Simulation summary

formula & symmetry & system & functional & remark & result \\
\hline
ordered Ta$_{0.5}$Nb$_{0.5}$C & P-6m2, no. 187 & - & DFT-PBE & - & cell volume per atom 13 Å^3/atom \\
FeMg3S8 & R-3 & - & DFT-PBEsol & - & mass density 3.171 g/cm3; mean NN distance 2.231 Å; cell parameter a 8.275 Å; cell parameter along the c axis 10.20 Å; mean distance d$_{avg}$ of the 6 nearest atoms from the Mg site 2.543 Å \\
SnHfPb$_2$O$_6$ & I4mm, no. 107 & - & MACE-MPA-0+D3(BJ) (machine-learned potential) & without LO-TO splitting & highest optical phonon frequency at Γ 763 cm-1 \\
In$_2$TeO$_3$ & Pma2, no. 28 & fixed Hg$_2$TeO$_3$ cell & DFT-PBE & doubtful: the gap is so narrow that the bands may be crossed or inverted & calculated E$_g$^dir 0.016 eV \\
alpha-Al2O3 & R-3c & -2.4% biaxial strain in the (0001) plane & DFT-PBE & - & hole conductivity effective mass (directional harmonic mean) 1.232 m_0; E(ε) − E(0) 18.64 meV/atom; average of the two in-plane principal stresses (tension taken as positive) -14.33 GPa \\
Zn$_3$Hg$_3$Mg$_2$S$_8$ & P3m1, no. 156 & - & PET-OMAD-S (machine-learned potential) & - & cell volume per atom 22 Å^3/atom \\
ordered Ba$_{0.5}$Ca$_{0.5}$TiO$_{3}$ & I-42m & +1.2% isotropic strain within the (100) plane & rigid-ion Morse (force field) & - & cell volume per atom 12 Å^3/atom \\
Al$_2$NiCo & Pm, no. 6 & - & DFT-PBE & - & mass density 5.996 g/cm3; mean NN distance 2.478 Å; cell parameter a 6.444 Å; lattice parameter b 2.866 Å; cell parameter along the c axis 8.142 Å; conventional unit cell angle β 108.5 ° \\